A neutral V_Al center (site 3 of 4) in monoclinic Ga2Al4As3Sb3 (No. 6) (24-atom supercell, elemental reference states) was studied in r²SCAN+D3(BJ)-ATM (remark: doubtful), where its E_form equals 2.36 eV.